First-principles data

Calculations on the reaction SiICH3* → CH3* + SiI* on Si-terminated Mo3Si(110) with rev-vdW-DF2 yield a C-Si distance in the transition state (breaking bond) of 2.34 Å, a magnitude of the transition state's imaginary frequency (rigid slab) of 228 cm-1, a net Bader charge on the adsorbate in the transition state of -0.47 e and a zero-point correction to the forward barrier of -0.04 eV.
With r²SCAN, we obtain for an O atom (neighbours Ga at 1.89 Å (which has 4 O), Zn at 2.02 Å (4 O), In at 2.24 Å (6 O), In at 2.42 Å (5 O); 2.7 Å from the defect) at an O vacancy (charge 0; the missing O was bonded to 4 In; nearest metals In at 1.7 Å, In at 1.9 Å, In at 2.1 Å, In at 2.6 Å and Zn at 3.2 Å) in amorphous In-Ga-Zn-O (In:Ga:Zn = 5:1:3) (remark: such values missed their lab check; a learned potential made the glass; it may ionize in a larger cell) a quadrupole coupling C_Q of ¹⁷O of 1.86 MHz and a field-gradient asymmetry η of 0.39.